α-cristobalite SiO2(101) with 4.9 single silanols per nm², reaction In-O-H* + TiCl4 → In-O-TiCl3* + HCl (next cycle's ligand exchange; following O-H* + InMe3 → O-InMe2* + CH4 and then O-InMe2* + H2O → O-InMe(OH)* + CH4 and then O-InMe(OH)* + H2O → O-In(OH)2* + CH4; the grafted In is bonded to one O and one OH of the surface), 1.63 nm² cell; transition-state theory on RPBE//r2SCAN+rVV10 (remark: r2SCAN+rVV10 missed its lab check on barriers; a lower path may exist; other bonds change too; the starting surface has a lower form); log10 of the pseudo-first-order rate constant (s⁻¹) for reaction of a free site with the gas at 1 Torr and 300 °C -1.5; log10 of the pseudo-first-order rate constant (s⁻¹) for reaction of a free site with the gas at 1 Torr and 400 °C -1.1; lg(k/s⁻¹) for passage over the barrier from the adsorbed state at 100 °C 4.9; lg(k/s⁻¹) for passage over the barrier from the adsorbed state at 200 °C 6.7; lg(k/s⁻¹) for passage over the barrier from the adsorbed state at 300 °C 7.8; lg(k/s⁻¹) for passage over the barrier from the adsorbed state at 400 °C 8.6